clean InP(111)A-(2×2) surface, neutral Sb atom on P's site, A = 1.80 nm² per surface cell by ωB97M-V//r²SCAN+rVV10 (remark: r2SCAN+rVV10 missed its lab check) → ΔE_seg from atomic layer 6 to a fourfold site of atomic layer 2 (top layer = 1), negative if favourable -0.32 eV, ΔE_seg(6→2, 3-fold site), negative = favourable -0.49 eV, segregation energy from layer 6 to layer 4, negative if favorable -0.13 eV